## GaAs0.0625Sb0.9375/InAs on GaAs0.0625Sb0.9375(001)
HSE06 + SOC results
conduction band discontinuity ΔE$_{c}$ (positive if higher in the second layer): -0.808 eV
valence band discontinuity ΔE$_{v}$ (positive if higher in the first layer): 0.550 eV
theoretical band gap of the first layer: 0.561 eV
theoretical band gap of the second layer: 0.303 eV

## orthorhombic GeSe(001)/monoclinic LaTaO$_{4}$(001) stack
r2SCAN+rVV10 with HSE06 band edges results
valence band discontinuity ΔE$_{v}$ (positive if higher in the film): 3.13 eV
conduction band discontinuity ΔE$_{c}$ (positive if higher in the film): -0.54 eV

## InP(001) contacted by NbSi$_{2}$
r2SCAN meta-GGA results
specific interfacial energy: 1.30 J/m^2

## BiScO$_{3}$–KNb$_{0.75}$Ta$_{0.25}$O$_{3}$ heterointerface on BaTiO$_{3}$(001)
a dielectric-dependent hybrid + SOC results
valence band discontinuity ΔE$_{v}$ (positive if higher in the first layer): 0.703 eV
theoretical band gap of the first layer: 3.520 eV
theoretical band gap of the second layer: 3.019 eV

## tetragonal CdGeAs$_{2}$(110) on a monoclinic La$_{2}$Si$_{2}$O$_{7}$(001) substrate
r2SCAN+rVV10 results
work of interfacial separation: 0.63 J/m^2
shortest distance across the interface: 1.89 Å
interface dipole (ID): 0.44 eV

## In(001)/1L MoSSe (Se side down)
r2SCAN+rVV10 results
unrelaxed work of adhesion: 0.400 J/m^2
interface distance d: 3.267 Å
contact work function: 4.075 eV
E$_{vac}$(with sheet) − E$_{vac}$(without sheet): 0.972 eV

## tetragonal BaO$_{2}$(001) on a rhombohedral Sr$_{2}$NBr(10$\bar{1}$1) substrate
r2SCAN+rVV10 results
work of interfacial separation: 0.39 J/m^2
shortest distance across the interface: 2.54 Å
interface dipole (ID): -0.87 eV

## 1L-MoS$_{2}$/1L-phosphorene
r2SCAN+rVV10 with HSE06 band edges results
remark: this method failed a lab check: barrier for holes
valence band discontinuity ΔE$_{v}$ (positive if higher in the bottom layer): 0.821 eV

## Ti$_{0.6}$Hf$_{0.4}$O$_{1.45}$N$_{0.36}$/4H-SiC heterojunction
dielectric-dependent PBE0 results
remark: a learned potential made the glass
theoretical gate dielectric bandgap: 3.582 eV

## Cmc21 BaMgF4(010) on Cmcm CaPtO3(110)
r2SCAN+rVV10 results
work of interfacial separation: 1.02 J/m^2
shortest distance across the interface: 2.00 Å
interface dipole (ID): -0.62 eV

## FeB-type ZrGe(001) on an antifluorite Rh$_{2}$P(111) substrate
r2SCAN+rVV10 results
work of interfacial separation: 2.95 J/m^2
shortest distance across the interface: 2.55 Å
contact potential V$_{c}$: -0.76 eV

## Im-3m W(110) on Cmcm SnSe(010)
r2SCAN+rVV10 with HSE06 band edges results
remark: this method failed a lab check: a barrier's change between two metals on one substrate
φ$_{Bn}$: 0.51 eV
φ$_{Bp}$: -0.02 eV